DFT results

* InGaZnO₄ with an amorphous structure, In atom (bonded to 5 O; to 6 O without the defect; 2.32 Å from the defect) at an O vacancy (charge 0; the missing O was bonded to 3 In and 1 Ga; nearest metals Ga at 1.8 Å, In at 2.0 Å, In at 2.3 Å, In at 2.6 Å and Ga at 3.6 Å): r2SCAN (remark: such values missed their lab check, which had only other elements; a learned potential made the glass; it may ionize in a larger cell) QCC C_Q for In-115 264 MHz, EFG tensor asymmetry 0.31